{"formula": "Sc₃InS₆", "sg": "No. 146", "xc": "AMSET without the carriers' screening of phonons (r2SCAN's bands fitted to HSE06's, with spin-orbit coupling)", "mobility of electrons at 600 K by AMSET [cm²/(V s)]": 6, "peak power factor with electrons at 600 K by AMSET [μW/(cm K²)]": 9.2, "Seebeck coefficient with 10¹⁹ electrons per cm³ at 600 K by AMSET [μV/K]": -469, "peak figure of merit with electrons at 600 K for an assumed lattice": 0.43, "mobility of electrons at 600 K by AMSET along the second-best axis [cm²/(V s)]": 7, "rate at which polar phonons scatter electrons in the pure crystal at 600 K [per ps]": 280.9}
{"formula": "Mn₃Co₄Ge", "sg": "No. 139", "xc": "DFT-r2SCAN", "net magnetic moment [μB per atom]": 1.63}
{"formula": "CaNiF₆", "sg": "No. 148", "xc": "QSGW", "calculated band gap [eV]": 7.65}
{"formula": "cubic zinc telluride", "xc": "an independent-particle absorption spectrum (r2SCAN, shifted to HSE06's gap)", "calculated height of the onset of absorption above the band gap [eV]": 0.03}
{"formula": "(001)-oriented Pt₂Ge surface", "sg": "No. 139", "xc": "DFT-r2SCAN", "work function [eV]": 5.09}
{"formula": "Sc₅NbN₄", "sg": "No. 12", "xc": "DFT-r2SCAN", "volume [Å³ per atom]": 13.7}
{"formula": "Bi₂Ta₃S₆", "sg": "No. 193", "xc": "DFT-r2SCAN", "formation energy [eV per atom]": -1.02}
{"formula": "Y₃Te₂Se₂", "sg": "No. 12", "xc": "DFT-r2SCAN", "density [g/cm³]": 5.42, "energy above competing phases [meV/atom]": 9, "cohesive energy [eV/atom]": 5.06, "states at Fermi level [per eV per atom]": 0.28}
{"formula": "YBiSn₂O₇", "sg": "No. 74", "xc": "r2SCAN+rVV10", "bulk modulus [GPa]": 185}
{"formula": "gallium sesquioxide", "sg": "No. 12", "case": "temperature: 300", "observed": "Ga2O3 (β, C2/m): thermal conductivity 21 W/(m K)", "xc": "Boltzmann equation in PET-MAD, on a structure that the potential relaxed and DFT didn't", "share of the lattice thermal conductivity that is tunnelling between modes at 300 K by the Boltzmann equation in a learned potential [%]": 1.90, "share of the heat-carrying phonons' scattering that is by four-phonon collisions at 300 K by the Boltzmann equation in a learned potential [%]": 5.4, "free path beyond which half of the heat is carried at 300 K by the Boltzmann equation in a learned potential [nm]": 50.9, "lattice thermal conductivity along a at 300 K by the Boltzmann equation in a learned potential [W/(m K)]": 11.12, "lattice thermal conductivity along b at 300 K by the Boltzmann equation in a learned potential [W/(m K)]": 20.42, "lattice thermal conductivity along c at 300 K by the Boltzmann equation in a learned potential [W/(m K)]": 15.69}
{"formula": "Zr₆ON₂", "sg": "No. 162", "xc": "DFT-r2SCAN", "density [g/cm³]": 6.83, "energy above competing phases [meV/atom]": 24, "cohesive energy [eV/atom]": 6.73, "states at Fermi level [per eV per atom]": 0.72}
{"formula": "tellurium pentoxide", "sg": "No. 4", "xc": "AMSET (on r2SCAN's bands)", "mobility of electrons in the photodiode [cm²/(V s)]": 11.1, "mobility of holes in the photodiode [cm²/(V s)]": 2.2}
{"formula": "Ga₄GeSb₂Te", "sg": "No. 121", "xc": "r2SCAN+rVV10", "lattice thermal conductivity along a at 300 K by the Boltzmann equation in r2SCAN [W/(m K)]": 14.02, "lattice thermal conductivity along b at 300 K by the Boltzmann equation in r2SCAN [W/(m K)]": 14.02, "lattice thermal conductivity along c at 300 K by the Boltzmann equation in r2SCAN [W/(m K)]": 12.33, "free path beyond which half of the heat is carried at 300 K by the Boltzmann equation in r2SCAN [nm]": 125.4, "mean lattice thermal conductivity with one isotope of each element at 300 K by the Boltzmann equation in r2SCAN [W/(m K)]": 13.75, "share of the heat-carrying phonons' scattering that is by four-phonon collisions at 300 K by the Boltzmann equation in r2SCAN [%]": 11.0}
{"formula": "rock salt tantalum(IV) carbide", "sg": "No. 225", "xc": "Meep, on r2SCAN", "wire-grid extinction ratio at 193 nm [dB]": 25.3, "wire-grid transmittance at 193 nm [%]": 30}
{"formula": "BaPdBi", "sg": "No. 62", "xc": "DFT-r2SCAN", "volume [Å³ per atom]": 28.9}
{"formula": "zircon-type scandium orthoarsenate", "xc": "DFT-r2SCAN", "lattice thermal conductivity along a at 300 K by the Boltzmann equation in r2SCAN [W/(m K)]": 9.51, "lattice thermal conductivity along b at 300 K by the Boltzmann equation in r2SCAN [W/(m K)]": 9.51, "lattice thermal conductivity along c at 300 K by the Boltzmann equation in r2SCAN [W/(m K)]": 11.92, "free path beyond which half of the heat is carried at 300 K by the Boltzmann equation in r2SCAN [nm]": 25.5, "mean lattice thermal conductivity with one isotope of each element at 300 K by the Boltzmann equation in r2SCAN [W/(m K)]": 10.33, "share of the heat-carrying phonons' scattering that is by four-phonon collisions at 300 K by the Boltzmann equation in r2SCAN [%]": 6.4}
{"formula": "BeSO₄·4H₂O", "sg": "No. 120", "xc": "r2SCAN+rVV10", "shear modulus [GPa]": 12, "Young's modulus [GPa]": 33}
{"formula": "Rh₃Si₅", "sg": "No. 14", "xc": "Boltzmann equation in r2SCAN", "share of the lattice thermal conductivity that is tunnelling between modes at 300 K by the Boltzmann equation in r2SCAN [%]": 5.64, "mean width of the phonons, as a share of their frequency, at 300 K by the Boltzmann equation in r2SCAN [%]": 0.75}
{"formula": "MgAl₂Te₄", "sg": "No. 82", "xc": "AMSET without the carriers' screening of phonons (r2SCAN's bands fitted to HSE06's, with spin-orbit coupling)", "mobility of electrons at 300 K by AMSET [cm²/(V s)]": 90, "peak power factor with electrons at 300 K by AMSET [μW/(cm K²)]": 13.9, "Seebeck coefficient with 10¹⁹ electrons per cm³ at 300 K by AMSET [μV/K]": -307, "peak figure of merit with electrons at 300 K for an assumed lattice": 0.30, "mobility of electrons at 300 K by AMSET along the second-best axis [cm²/(V s)]": 79, "rate at which polar phonons scatter electrons in the pure crystal at 300 K [per ps]": 33.5}
{"formula": "Rb₃Se₅", "sg": "No. 1", "xc": "r2SCAN with the gap of HSE06, with independent particles", "film's extinction coefficient k at 365 nm": 0.72, "film's refractive index n at 365 nm": 2.12}
{"formula": "magnesium polonide", "sg": "No. 216", "xc": "r2SCAN+rVV10", "formation energy [eV per atom]": -0.74}
{"formula": "InSn₂Te₃", "sg": "No. 164", "xc": "r2SCAN, intrinsic part, bands filled at 300 K", "spin Hall conductivity in r2SCAN with the spin along its own flow [ħ/e S/cm]": 12, "spin Hall conductivity in r2SCAN [ħ/e S/cm]": 44}
{"formula": "SrGa₂Se₂S₂", "sg": "No. 70", "xc": "DFT-HSE06", "calculated least direct gap [eV]": 3.32, "calculated band gap with spin-orbit coupling [eV]": 3.27}
{"formula": "Ho₃Cu₄Sn₄", "sg": "No. 71", "xc": "DFT-r2SCAN", "volume [Å³ per atom]": 20.2}